Simulation summary

formula, system, method, remark, result
β-phase Si3N4 (0001) surface with areal densities of 6.0 NH2/nm² and 6.0 NH/nm², "band of the bend of NH bonded to two Si (the lower in wavenumber of 2 such; one mode per cell) at the reacting site after the step N-H* + MoF6 → N-MoF5* + HF, simulation cell of 1.5 nm²", r2SCAN+rVV10, not checked against measurements; the product may have lower forms, "integrated IR absorption intensity per cell, polarised along the surface normal 0.0 km/mol"
(101)-oriented alpha-cristobalite SiO2 with 4.9 surface NH2 sites per nm², "band of the Si-N stretch of NH2 bonded to Si (mixed with the motion of the slab's own bonds; 3 modes per cell) at the reacting site before the step N-H* + Hf(NEtMe)4 → N-Hf(NEtMe)3* + HNEtMe, simulation cell of 1.6 nm²", rev-vdW-DF2, not checked against measurements; one of several forms of this termination, "integrated IR absorption intensity per cell, polarised along the surface normal 140 km/mol"
hydrogen-terminated silicon (100)-(2×1) with one hydrogen atom at each end of every dimer, "band of the Si-H stretch of SiH bonded to three Si (one mode per cell) at the reacting site after the step Si-H* + HfI4 → Si-HfI3* + HI, simulation cell of 1.2 nm²", rev-vdW-DF2, not checked against measurements; the product may have lower forms, "integrated IR absorption intensity per cell, polarised along the surface normal 6.0 km/mol"
"Ge(100)-(2×1), with one OH and one H on each dimer, and every OH on the same side of the row", "band of the O-H stretch of OH bonded to Ge and Hf (one mode per cell) at the reacting site after the step O-H* + HfCl4 → O-HfCl3* + HCl, 1.3 nm² cell", DFT (PBEsol), "not checked against measurements; the product may have lower forms; rough, from few k-points", "IIR per cell (in-plane, x + y) 18 km/mol"
hydroxylated bixbyite In2O3(111) surface with 3.4 bridging OH/nm², "band of the bend of OH bonded to three In (the lower in wavenumber of 2 such; one mode per cell) at the reacting site before the step O-H* + MoO2Cl2 → O-MoO2Cl* + HCl, simulation cell of 1.8 nm²", rev-vdW-DF2, not checked against measurements, "integrated IR absorption intensity per cell, polarised along the surface normal 0.9 km/mol"
"stepped 4H-SiC(000-1) (bilayer steps, H-covered)", "band of the bend of SiH bonded to three C (4 modes per cell) at the reacting site before the step H* + H* → H2(g) (at two neighbouring atoms of a step's edge (Si-H and Si-H); with very narrow terraces), simulation cell of 2.6 nm²", r2SCAN+rVV10, "not checked against measurements; less sure, as it couples to atoms that were held", "integrated IR absorption intensity per cell, polarised along the surface normal 40 km/mol"
AlN(0001) with three NH2 and one NH3 per four surface Al atoms (one adsorbate on each), "band of the symmetric N-H stretch of weakly hydrogen-bonded NH2 bonded to Al (6 modes per cell), simulation cell of 1.0 nm²", DFT (PBEsol), "not checked against measurements; the slab has an unscreened polarization field; rough, from few k-points", "IIR per cell (in-plane, x + y) 240 km/mol"
"Si0.5Ge0.5(100)-(2×1), with one H on each dimer atom", "band of the antisymmetric Hf-Cl stretch of Cl bonded to Hf (2 modes per cell) at the reacting site after the step Si-H* + HfCl4 → Si-HfCl3* + HCl, 1.2 nm² cell", DFT (PBEsol), "not checked against measurements; one random arrangement of the alloy; the product may have lower forms; rough, from few k-points", "IIR per cell (in-plane, x + y) 180 km/mol"
hydroxylated m-HfO2(-111) (2.3 terminal OH and 2.3 μ-OH per nm²), "band of the skeletal bend at Hf bonded to five O (mixed with the Hf-O stretch of O bonded to C and two Hf; the lower in wavenumber of 2 such; 2 modes per cell) at the reacting site after the step O-H* + Hf(OMe)4 → O-Hf(OMe)3* + MeOH, simulation cell of 1.3 nm²", rev-vdW-DF2, "not checked against measurements; the product may have lower forms; less sure, as it couples to atoms that were held", "integrated IR absorption intensity per cell, polarised along the surface normal 15 km/mol"
clean (0001) surface of ruthenium, "band of the antisymmetric C-H stretch of CH3 bonded to O (2 modes per cell) at the reacting site before the step OMe* + H* → MeOH (earlier: MeOH dissociates at a bond to H), simulation cell of 1.0 nm²", rev-vdW-DF2, not checked against measurements, "integrated IR absorption intensity per cell, polarised along the surface normal 0.1 km/mol"
hydroxylated (0001) surface of α-Al2O3 at a bridging OH coverage of 15.3 nm⁻², "band of the skeletal bend at CH bonded to two C and Hf (the lower in wavenumber of 2 such; one mode per cell) at the reacting site after the step O-H* + Hf(MeCp)2Me(OMe) → O-Hf(MeCp)2(OMe)* + CH4, simulation cell of 1.4 nm²", r2SCAN+rVV10, not checked against measurements; the product may have lower forms, "integrated IR absorption intensity per cell, polarised along the surface normal 0.2 km/mol"